| Compound | Symmetry | Case | Functional | Remark | Result |
|---|---|---|---|---|---|
| orthorhombic PtGe₂ | Pnnm | dilute Zr solute | DFT (r2SCAN) | it replaces Ge; with a chemical potential of 0.0 eV for the replaced atom | heat of solution with respect to the pure elemental solute -0.20 eV |
| 4H-ZnS | - | Va_Zn[0] center, Wyckoff position 2b at (1/3, 2/3, 0.25), in the Zn-rich limit | DFT (r2SCAN) | - | unrelaxed defect formation energy 4.70 eV |
| monoclinic AgInW₂O₈ | P2/c | Hᵢ center | hybrid DFT (HSE06) | - | ε(0/+) − Ev 2.69 eV; Ec − ε(0/+) 0.83 eV |
| monoclinic LaTaO4 | P21/c | O vacancy, site 4e at 0.16 -0.01 0.14 | r2SCAN with HSE06 band edges | further charges may be stable | number of unpaired electrons per defect of charge +2 0.00; number of unpaired electrons per defect of charge +1 1; number of unpaired electrons per defect of charge 0 0.00 |
| TiZrCu | I4/mmm | random alloy | DFT (r2SCAN) | - | volume 17.3 Å^3/atom |
| orthorhombic Ba₃Rh | Cmcm | - | r2SCAN+rVV10 | - | E_f -0.15 eV atom⁻¹ |
| orthorhombic Sb2Se3 | Pnma | In on Sb's site, site 4c at 0.36 0.25 0.96 | hybrid DFT (HSE06) | further charges may be stable | ε(2-/0) − Ev 1.25 eV; Ec − ε(2-/0) 0.20 eV |
| cubic TmNi₄Cd | F4̄3m | (110) surface plane, outermost layer 2 Ni, subsurface TmNi₂Cd | DFT (r2SCAN) | - | WF 4.10 eV |
| tetragonal MgHgSn₂P₄ | I4̄ | C_P center | r2SCAN+rVV10 with HSE06 band edges | - | ε(-/0) − Ev 0.03 eV; Ec − ε(-/0) 1.32 eV |
| monoclinic Co₂V₂O₇ | P2₁/c | Va_O[0] center, 4e site (0.32, 0.63, 0.65), under O-rich conditions | r2SCAN+U | - | formation energy 3.69 eV |
| tetragonal Ni₂B | I4/mcm | (110) surface plane, outermost layer half a layer of Ni, subsurface Ni | DFT (r2SCAN) | - | surface energy σ 2.73 J/m² |
| YAu2Ga | P63/mmc | (10-12) surface, ending in half a plane of Au over YAu | DFT (r2SCAN) | - | WF 3.89 eV |
| tetragonal Ga₂Se₃ | I4₁md | (101) surface plane, outermost layer half a layer of Ga, subsurface 3 Se, from the bulk band edges | hybrid DFT (HSE06) | - | EA 2.84 eV |
| hexagonal Hf₆FeGa₂ | P6̄2m | (0001) surface plane, outermost layer Hf₃Fe, subsurface Hf₃Ga₂ | DFT (r2SCAN) | - | WF 3.38 eV |
| monoclinic Au₃SnP₇ | P2₁/m | Va_P center, 2e (0.26, 0.25, 0.71) | r2SCAN with HSE06 band edges | further charges may be stable | ε(-/0) − Ev 0.13 eV; Ec − ε(-/0) 0.34 eV; ε(2-/-) − Ev 0.15 eV; Ec − ε(2-/-) 0.32 eV; ε(3-/2-) − Ev 0.34 eV; Ec − ε(3-/2-) 0.14 eV |
| HfSeS | P21/m | - | r2SCAN+rVV10 | - | single-layer ionization energy (IE) 6.17 eV; monolayer electron affinity 5.01 eV; vertical distance between the top and bottom atoms of a layer 3.18 Å; relaxation strain of the exfoliated layer 0.0 %; interlayer spacing in the crystal 6.10 Å; shortest distance between atoms in adjacent layers 3.66 Å |
| monoclinic Ca₃Zn₄In₂ | C2/m | (201̄) surface plane, outermost layer half a layer of Ca, subsurface Zn | DFT (r2SCAN) | - | mean E_surf 0.92 J/m²; mean tensile surface stress τ (in-plane average) 0.5 N/m |
| Sc5Te4 | I4/m | (310) surface, ending in Te over Sc, Te and Sc | r2SCAN+rVV10 | - | site-projected magnetic moment of the outermost Sc atoms 0.41 Bohr magnetons |
| tetragonal Sr₄BiAsO | I4mm | (110) surface plane, outermost layer half a layer of Sr, subsurface Sr₂BiAsO | r2SCAN+rVV10 | - | unoccupied surface-state depth (Ec − Ess) 0.29 eV; mean in-plane tensile surface stress 0.4 N/m |
| monoclinic Ca₉In₃O₂ | C2/m | Va_Ca[0] center, Wyckoff position 4i (0.33, 0, 0.32), Ca-rich limit | DFT (r2SCAN) | - | unrelaxed defect formation energy 1.87 eV; change in net magnetic moment -0.8 Bohr magnetons |
| cubic BaPtGa | P2₁3 | (100) surface plane, outermost layer BaGa, subsurface Pt | DFT (r2SCAN) | - | WF 2.68 eV |
| orthorhombic SrBr₂ | Pnma | (100) surface plane, outermost layer Br, subsurface Br and Sr, from the bulk band edges | hybrid DFT (HSE06) | - | valence band maximum below the vacuum level 7.49 eV |
| Bi6Cr2O15 | Ccc2 | (100) surface, ending in half a plane of O over O, from the bulk band edges | hybrid DFT (HSE06) | - | EA 4.03 eV |
| monoclinic LaNb₇O₁₂ | P2₁/c | Va_Nb center, 4e (0.16, 0.13, 0.62) | r2SCAN with HSE06 band edges | - | photoluminescence linewidth at 300 K for recombination of a valence-band hole with the defect in charge state -2 0.31 eV |
| LiPN2 | I-42d | (110) surface, ending in N over LiP | DFT (r2SCAN) | - | occupied surface-state level above the bulk VBM 0.50 eV; unoccupied surface-state depth (Ec − Ess) 0.43 eV; mean in-plane tensile surface stress -0.2 N/m |
| sinoite (Si₂ON₂) | - | Cu_Si center | hybrid DFT (HSE06) | - | zero-phonon line for electron capture in charge state -1 3.97 eV; reorganization energy for electron capture by the q = -1 defect 0.70 eV; average phonon energy for electron capture in charge state -1 109 meV; lower limit of the Huang-Rhys parameter for electron capture at q = -1 6.4; classical CC-diagram barrier to nonradiative electron trapping by a defect of charge -1 3.81 eV; free-to-bound emission peak (radiative electron capture, initial q = -1) 3.27 eV |
| monoclinic Sr₄Ga(CN₂)N₃ | P2₁/c | (001) surface plane, outermost layer 2 Sr, subsurface N, from the bulk band edges | hybrid DFT (HSE06) | - | valence band maximum below the vacuum level 2.27 eV |
| cuprite (Cu₂O) | - | Mg_Cu center, at the chemical potential limit most favorable to the defect | r2SCAN with HSE06 band edges | - | formation energy at the VBM for charge state +1 1.56 eV; formation energy at the VBM for charge state 0 3.44 eV |
| tetragonal Y₂MnO₄(AsO₄) | I4̄m2 | (100) surface plane, outermost layer 2 O, subsurface Y₂MnO₄As, from the bulk band edges | hybrid DFT (HSE06) | - | EA 4.78 eV |
| orthorhombic SrLuCuS₃ | Cmcm | N_S center, on the 4c site with fractional coordinates (0, 0.93, 0.25) | hybrid DFT (HSE06) | further charges may be stable | ε(-/0) − Ev 0.39 eV; Ec − ε(-/0) 1.88 eV |
| cubic V₃Co₂₀B₆ | Fm3̄m | (100) surface plane, outermost layer half a layer of V, subsurface B | DFT (r2SCAN) | - | surface energy σ 2.95 J/m² |
| Cd2GeSiAs4 | I-4 | Al on Si's site, in the growth that favours it most | r2SCAN+rVV10 with HSE06 band edges | - | formation energy at the VBM for charge state 0 0.69 eV; formation energy at the VBM for charge state -1 0.71 eV |